Simulation summary

C12H22CoO6 (space group P-1, triclinic) | r2SCAN+rVV10 shifted to the HSE06 gap | lowest photon energy with direct absorption coefficient α_dir ≥ 1 μm⁻¹: 4.29 eV | theoretical energy difference ΔE (absorption onset minus band gap): 0.55 eV | lowest photon energy with direct absorption coefficient α_dir ≥ 10 μm⁻¹: 4.40 eV | direct absorption coefficient at 589 nm: 0.00 per μm | ideal solar cell efficiency for a 0.5 μm thick absorber with direct absorption only: 0.0 %
ordered CaSe0.75S0.25 (space group P2/c, monoclinic) | r2SCAN+rVV10 shifted to the HSE06 gap | lowest photon energy with direct absorption coefficient α_dir ≥ 1 μm⁻¹: 3.92 eV | theoretical energy difference ΔE (absorption onset minus band gap): 0.90 eV | lowest photon energy with direct absorption coefficient α_dir ≥ 10 μm⁻¹: 4.03 eV | direct absorption coefficient at 589 nm: 0.00 per μm | ideal solar cell efficiency for a 0.5 μm thick absorber with direct absorption only: 0.1 %
Cs3BiF6 (space group P21/c, monoclinic) | r2SCAN shifted to the HSE06 gap with spin–orbit coupling | lowest photon energy with direct absorption coefficient α_dir ≥ 1 μm⁻¹: 5.40 eV | theoretical energy difference ΔE (absorption onset minus band gap): 0.00 eV | lowest photon energy with direct absorption coefficient α_dir ≥ 10 μm⁻¹: 5.42 eV | direct absorption coefficient at 589 nm: 0.00 per μm | ideal solar cell efficiency for a 0.5 μm thick absorber with direct absorption only: 0.0 %
potassium thiocyanate (space group Pbcm, orthorhombic) | r2SCAN shifted to the HSE06 gap | lowest photon energy with direct absorption coefficient α_dir ≥ 1 μm⁻¹: 5.64 eV | theoretical energy difference ΔE (absorption onset minus band gap): 0.39 eV | lowest photon energy with direct absorption coefficient α_dir ≥ 10 μm⁻¹: 5.87 eV | direct absorption coefficient at 589 nm: 0.00 per μm | ideal solar cell efficiency for a 0.5 μm thick absorber with direct absorption only: 0.0 %
Cs2SbHCl6 (space group Cm, monoclinic) | r2SCAN+rVV10 shifted to the HSE06 gap | lowest photon energy with direct absorption coefficient α_dir ≥ 1 μm⁻¹: 4.23 eV | theoretical energy difference ΔE (absorption onset minus band gap): 0.32 eV | lowest photon energy with direct absorption coefficient α_dir ≥ 10 μm⁻¹: 4.33 eV | direct absorption coefficient at 589 nm: 0.00 per μm | ideal solar cell efficiency for a 0.5 μm thick absorber with direct absorption only: 0.0 %
ordered Sn0.25Ge0.75O2 (space group Immm, orthorhombic) | r2SCAN shifted to the HSE06 gap | lowest photon energy with direct absorption coefficient α_dir ≥ 1 μm⁻¹: 4.07 eV | theoretical energy difference ΔE (absorption onset minus band gap): 0.79 eV | lowest photon energy with direct absorption coefficient α_dir ≥ 10 μm⁻¹: 5.53 eV | direct absorption coefficient at 589 nm: 0.00 per μm | ideal solar cell efficiency for a 0.5 μm thick absorber with direct absorption only: 0.1 %
Fr2HCl (space group R-3m) | r2SCAN+rVV10 shifted to the HSE06 gap | lowest photon energy with direct absorption coefficient α_dir ≥ 1 μm⁻¹: 4.03 eV | theoretical energy difference ΔE (absorption onset minus band gap): 0.31 eV | lowest photon energy with direct absorption coefficient α_dir ≥ 10 μm⁻¹: 4.45 eV | direct absorption coefficient at 589 nm: 0.00 per μm | ideal solar cell efficiency for a 0.5 μm thick absorber with direct absorption only: 0.0 %
CsRbBeCl4 (space group P21/m, monoclinic) | r2SCAN+rVV10 shifted to the HSE06 gap | lowest photon energy with direct absorption coefficient α_dir ≥ 1 μm⁻¹: 7.25 eV | theoretical energy difference ΔE (absorption onset minus band gap): 0.28 eV | lowest photon energy with direct absorption coefficient α_dir ≥ 10 μm⁻¹: 7.83 eV | direct absorption coefficient at 589 nm: 0.00 per μm | ideal solar cell efficiency for a 0.5 μm thick absorber with direct absorption only: 0.0 %
calcium hexaaluminate (space group P63mc, hexagonal) | r2SCAN shifted to the HSE06 gap | lowest photon energy with direct absorption coefficient α_dir ≥ 1 μm⁻¹: 6.95 eV | theoretical energy difference ΔE (absorption onset minus band gap): 0.56 eV | lowest photon energy with direct absorption coefficient α_dir ≥ 10 μm⁻¹: 7.61 eV | direct absorption coefficient at 589 nm: 0.00 per μm | ideal solar cell efficiency for a 0.5 μm thick absorber with direct absorption only: 0.0 %
C5H6Br2N2 (space group Cmce) | r2SCAN+rVV10 shifted to the HSE06 gap | lowest photon energy with direct absorption coefficient α_dir ≥ 1 μm⁻¹: 3.93 eV | theoretical energy difference ΔE (absorption onset minus band gap): 0.10 eV | lowest photon energy with direct absorption coefficient α_dir ≥ 10 μm⁻¹: 4.16 eV | direct absorption coefficient at 589 nm: 0.00 per μm | ideal solar cell efficiency for a 0.5 μm thick absorber with direct absorption only: 0.1 %
CuInCl4 (space group I-4, tetragonal) | r2SCAN+rVV10 shifted to the HSE06 gap | lowest photon energy with direct absorption coefficient α_dir ≥ 1 μm⁻¹: 2.93 eV | theoretical energy difference ΔE (absorption onset minus band gap): 0.04 eV | lowest photon energy with direct absorption coefficient α_dir ≥ 10 μm⁻¹: 3.77 eV | direct absorption coefficient at 589 nm: 0.00 per μm | ideal solar cell efficiency for a 0.5 μm thick absorber with direct absorption only: 5.2 %
C16H14OS (space group Pc, monoclinic) | r2SCAN+rVV10 shifted to the HSE06 gap | lowest photon energy with direct absorption coefficient α_dir ≥ 1 μm⁻¹: 4.29 eV | theoretical energy difference ΔE (absorption onset minus band gap): 0.02 eV | lowest photon energy with direct absorption coefficient α_dir ≥ 10 μm⁻¹: 4.33 eV | direct absorption coefficient at 589 nm: 0.00 per μm | ideal solar cell efficiency for a 0.5 μm thick absorber with direct absorption only: 0.0 %
Mg2HgF6 (space group P-31m, trigonal) | r2SCAN shifted to the HSE06 gap | lowest photon energy with direct absorption coefficient α_dir ≥ 1 μm⁻¹: 5.76 eV | theoretical energy difference ΔE (absorption onset minus band gap): 0.75 eV | lowest photon energy with direct absorption coefficient α_dir ≥ 10 μm⁻¹: 6.40 eV | direct absorption coefficient at 589 nm: 0.00 per μm | ideal solar cell efficiency for a 0.5 μm thick absorber with direct absorption only: 0.0 %
C2H10CeCl3O3 (space group P-1, triclinic) | r2SCAN+rVV10 shifted to the HSE06 gap | lowest photon energy with direct absorption coefficient α_dir ≥ 1 μm⁻¹: 4.71 eV | theoretical energy difference ΔE (absorption onset minus band gap): 0.04 eV | lowest photon energy with direct absorption coefficient α_dir ≥ 10 μm⁻¹: 8.22 eV | direct absorption coefficient at 589 nm: 0.00 per μm | ideal solar cell efficiency for a 0.5 μm thick absorber with direct absorption only: 0.0 %
K2Tl2HgBr6 (space group C2/m, monoclinic) | r2SCAN+rVV10 shifted to the HSE06 gap | lowest photon energy with direct absorption coefficient α_dir ≥ 1 μm⁻¹: 2.92 eV | theoretical energy difference ΔE (absorption onset minus band gap): 0.13 eV | lowest photon energy with direct absorption coefficient α_dir ≥ 10 μm⁻¹: 3.26 eV | direct absorption coefficient at 589 nm: 0.00 per μm | ideal solar cell efficiency for a 0.5 μm thick absorber with direct absorption only: 5.4 %
GeO2N (space group P2/m, monoclinic) | r2SCAN+rVV10 shifted to the HSE06 gap | lowest photon energy with direct absorption coefficient α_dir ≥ 1 μm⁻¹: 5.32 eV | theoretical energy difference ΔE (absorption onset minus band gap): 0.11 eV | lowest photon energy with direct absorption coefficient α_dir ≥ 10 μm⁻¹: 6.14 eV | direct absorption coefficient at 589 nm: 0.00 per μm | ideal solar cell efficiency for a 0.5 μm thick absorber with direct absorption only: 0.0 %